Compound & Symmetry & Functional & Colour CIELAB (L*) & Colour CIELAB (a*) & Colour CIELAB (b*) & Colour CIELAB (C*) \\
\hline
Ir₃Rh₇ & C2/m & DFT-r2SCAN & 92 & -1 & 2 & 3 \\